DFT results

1. AlO<sub>6</sub>RuSr<sub>2</sub> in Fm-3m, no. 225: DFT-r2SCAN electron effective mass for density of states calculations 1.9 mₑ, effective density of states for electrons at T = 300 K 6.7e+19 per cm³, energy of the next same-spin conduction band above the lowest conduction band 0.57 eV, hole effective mass m<sub>p</sub>* 1.9 mₑ, m<sub>h</sub>* (DOS) 3.0 mₑ, effective valence band density of states (300 K) 1.3e+20 per cm³
2. Ba<sub>13</sub>P<sub>22</sub>Si<sub>6</sub>Sn<sub>8</sub> in I-42m, no. 121: r2SCAN+rVV10 electron effective mass for density of states calculations 0.81 mₑ, effective density of states for electrons at T = 300 K 1.8e+19 per cm³, energy separation between the two lowest conduction bands 0.23 eV, hole effective mass m<sub>p</sub>* 2.4 mₑ, m<sub>h</sub>* (DOS) 3.6 mₑ, effective valence band density of states (300 K) 1.7e+20 per cm³
3. Br<sub>4</sub>ORbW in C2/m, no. 12: r2SCAN+U+rVV10 band-gap shift per unit pressure -110 meV/GPa, calculated band gap volume deformation potential 1.91 eV, calculated change in the smallest direct energy gap per unit volumetric strain 1.60 eV, logarithmic volume derivative of the magnetic moment 0.15, bulk modulus 17.3 GPa
4. NbO<sub>4</sub>Ru in I4<sub>1</sub>md, no. 109: DFT-r2SCAN interband ε<sub>2</sub> at 3 eV 7.2, interband ε<sub>2</sub> at 5 eV 5.7